Simulation summary

Within GGA-PBEsol, the band of the bend of CH bonded to two C and Hf (the 6th highest in wavenumber of 6 such; 6 modes per cell) at the reacting site before the step O-Hf(C5H5)2Cl* + H2O → O-Hf(C5H5)2(OH)* + HCl (earlier: HfCp2Cl2 binds at O-H and loses Cl as HCl) on α-cristobalite SiO2(101) surface with 4.9 single silanol groups per nm² (slab model with a cell area of 1.6 nm²) (remark: not checked against measurements) is found to have an integrated IR absorption intensity per cell, polarised along the surface normal of 45 km/mol.
an isolated Sn adatom on Hf(0001) was studied in RPBE (remark: the same calculation in r2SCAN+rVV10 missed its lab check on metal adatoms; the slab's magnetism may be an artefact), where its ΔE_ads from the free atom (negative = exothermic) equals -3.645 eV.